First-principles data

[LAK on r2SCAN geometries] amorphous form of InGaZnO₄, O atom (bonded to 1 In and 3 Zn; 2.60 Å from the defect) at an O vacancy holding one H (charge -1; as H on metal; the missing O was bonded to 2 In and 2 Zn; nearest metals Zn at 1.6 Å, Zn at 2.2 Å, In at 2.3 Å, In at 2.6 Å and Zn at 3.1 Å) (remark: such values missed their lab check; a learned potential made the glass; it may ionize in a larger cell; metals trap two of the electrons, and in HSE06 such forms are almost never as stable as charge +1; includes a lasting rearrangement of the glass): ¹⁷O QCC (C_Q) = 1.43 MHz